Simulation summary

When an ordered monolayer of the carboxylic acid C7H6O2 (R-COOH → RCOO* + H*, R = phenyl, H* on a surface anion) on bare tetragonal SrTiO3(001), SrO-ended (Γ = 2.2 molecules nm⁻², 2/cell) is calculated with BEEF-vdW on rev-vdW-DF2 geometries (remark: this kind of calculation missed its lab check; such changes were mostly too negative), the work function shift relative to the uncoated surface, from the vacuum potential step in the absence of band bending is 1.77 eV.

We ran optB88-vdW on rev-vdW-DF2 geometries on an ordered monolayer of the thiol C12H26S (R-SH → RS* + ½ H2, R = dodecyl) on (111) face of bare aluminum (Γ = 3.63 molecules nm⁻², 1/cell) (remark: this kind of calculation missed its lab check; such changes were mostly too negative; noisy by about 0.05 eV; a thicker slab binds a little more weakly) and found that its ΔΦ is -0.80 eV.